Calculated properties

crystal & case & theory & minimum WBI(Zr–O_phosphoryl, ligand) & max. Wiberg bond order Zr···O (ligand phosphoryl) & bond order between zirconium and coordinated OH⁻ from Wiberg analysis & WBI_min(Zr–OH2) & largest Wiberg index between zirconium and any aqua ligand \\
\hline
[Zr(HPO4)(OH)(H2O)4]+ in water & pentagonal bipyramidal, singlet, ligand bound by 2 phosphoryl O, protonated at phosphoryl O; ligand, in any protonation state: phosphate & ωB97M-V/SMD//B3LYP-D4 with no outer waters & 0.55 & 0.56 & 1.09 & 0.32 & 0.37 \\